First-principles data

* ordered Mg<sub>0.75</sub>Zn<sub>0.25</sub>O(310) in Pm-3m, outermost layer half a plane of Mg<sub>2</sub>O<sub>2</sub>, subsurface MgZnO<sub>2</sub>, from the bulk band edges: HSE06 electron affinity (EA) 1.11 eV
* BaAl2O(BO3)2 in R32, (0001) surface, ending in half a plane of Ba over O3B, from the bulk band edges: r2SCAN electron affinity (EA) -0.84 eV
* Sr4Sn3O10 in I4/mmm, (100) surface, ending in Sr4Sn3O10 over Sr4Sn3O10, from the bulk band edges: HSE06 electron affinity (EA) 2.05 eV
* AgBiFe<sub>2</sub>O<sub>6</sub>(O<sub>2</sub>) in P1, (-112)-oriented surface, outermost layer Bi, subsurface O, from the bulk band edges: HSE06 electron affinity (EA) 4.57 eV